Ta3VC4 [Pm-3m]; DFT (PBEsol); elastic shear modulus 229 GPa; modulus of elasticity in tension 559 GPa
NaCu2Si2 [I4/mmm]; r2SCAN meta-GGA; elastic shear modulus 32 GPa; modulus of elasticity in tension 86 GPa
Li2BeSiSe4 [Pc]; r2SCAN meta-GGA; elastic shear modulus 23 GPa; modulus of elasticity in tension 58 GPa
CsNb3Sb5 [P6/mmm]; r2SCAN+rVV10; elastic shear modulus 19 GPa; modulus of elasticity in tension 48 GPa
AgReO3 [F-43m]; r2SCAN meta-GGA; elastic shear modulus 84 GPa; modulus of elasticity in tension 212 GPa
KYZrO4 [Pmmn]; r2SCAN meta-GGA; elastic shear modulus 33 GPa; modulus of elasticity in tension 84 GPa
Sc3C2Br [P-3m1]; r2SCAN meta-GGA; elastic shear modulus 70 GPa; modulus of elasticity in tension 172 GPa
Fe2O(PO4) [C2/c]; r2SCAN+U; elastic shear modulus 69 GPa; modulus of elasticity in tension 183 GPa